{"compound": "Y4GaI5", "space_group": "C2/m", "method": "r²SCAN+rVV10", "plasma frequency [eV]": 2.15, "rms Fermi velocity [×10⁵ m/s]": 3.59, "resistivity times mean free path [×10⁻¹⁶ Ω m²]": 41.0, "lowest plasma frequency [eV]": 1.07, "highest plasma frequency [eV]": 3.24, "resistivity times mean free path along best axis [×10⁻¹⁶ Ω m²]": 19.2}
{"compound": "Fe3GeC", "space_group": "C2/c", "method": "r²SCAN", "plasma frequency [eV]": 1.38, "rms Fermi velocity [×10⁵ m/s]": 2.03, "resistivity times mean free path [×10⁻¹⁶ Ω m²]": 56.4, "lowest plasma frequency [eV]": 1.10, "highest plasma frequency [eV]": 1.56, "resistivity times mean free path along best axis [×10⁻¹⁶ Ω m²]": 44.7}
{"compound": "Ba2Sn2S5", "space_group": "C2/m", "method": "r²SCAN+rVV10", "plasma frequency [eV]": 0.31, "rms Fermi velocity [×10⁵ m/s]": 1.82, "lowest plasma frequency [eV]": 0.16, "highest plasma frequency [eV]": 0.44, "resistivity times mean free path along best axis [×10⁻¹⁶ Ω m²]": 617}
{"compound": "Y3Ir2Zn", "space_group": "P4/mmm", "method": "r²SCAN", "plasma frequency [eV]": 4.74, "rms Fermi velocity [×10⁵ m/s]": 5.77, "resistivity times mean free path [×10⁻¹⁶ Ω m²]": 13.6, "lowest plasma frequency [eV]": 3.69, "highest plasma frequency [eV]": 5.18, "resistivity times mean free path along best axis [×10⁻¹⁶ Ω m²]": 11.3}
{"compound": "Y6C3Te2", "space_group": "C2/m", "method": "r²SCAN", "plasma frequency [eV]": 1.99, "rms Fermi velocity [×10⁵ m/s]": 3.47, "resistivity times mean free path [×10⁻¹⁶ Ω m²]": 46.5, "lowest plasma frequency [eV]": 1.21, "highest plasma frequency [eV]": 2.39, "resistivity times mean free path along best axis [×10⁻¹⁶ Ω m²]": 33.6}
{"compound": "NiAu2Zn2", "space_group": "C2/m", "method": "r²SCAN", "plasma frequency [eV]": 6.86, "rms Fermi velocity [×10⁵ m/s]": 8.49, "resistivity times mean free path [×10⁻¹⁶ Ω m²]": 9.07, "lowest plasma frequency [eV]": 6.51, "highest plasma frequency [eV]": 7.06, "resistivity times mean free path along best axis [×10⁻¹⁶ Ω m²]": 8.85}
{"compound": "MgNiSn2", "space_group": "Cmmm", "method": "r²SCAN", "plasma frequency [eV]": 4.90, "rms Fermi velocity [×10⁵ m/s]": 7.89, "resistivity times mean free path [×10⁻¹⁶ Ω m²]": 16.9, "lowest plasma frequency [eV]": 3.70, "highest plasma frequency [eV]": 5.53, "resistivity times mean free path along best axis [×10⁻¹⁶ Ω m²]": 12.7}
{"compound": "BaTi2P2O", "space_group": "P4/mmm", "method": "r²SCAN", "plasma frequency [eV]": 1.01, "rms Fermi velocity [×10⁵ m/s]": 1.86, "resistivity times mean free path [×10⁻¹⁶ Ω m²]": 99.4, "lowest plasma frequency [eV]": 0.73, "highest plasma frequency [eV]": 1.13, "resistivity times mean free path along best axis [×10⁻¹⁶ Ω m²]": 84.3}